{"compound": "hcp In", "space_group": "P63/mmc", "method": "HISS", "density of states within about 0.4 eV of the Fermi level [states/eV per atom]": 0.417, "highest zone-centre vibration of the computed cell [cm⁻¹]": 111.9}